DFT results

MgMn₂Zn₃Se₆ (space group No. 189) by DFT (r2SCAN) (remark: doubtful: the cell and its end members may not have kept one structure) -> energy of mixing ΔE_mix (reference states: MgMn₅Se₆ and MgZn₅Se₆, both in space group P-62m) 17.21 meV/atom